formula; space group; theory; computed band gap [eV]
orthorhombic GeClBr; Pmn2₁; DFT-HSE06; 2.84